Simulation summary

Task: estimate the DFT-r2SCAN result for the (100) surface of Mg₂CdZn₂Te₅ (I-4m2, #119) (8.9 Å film).
Answer: conduction band minimum below the vacuum level 3.4 eV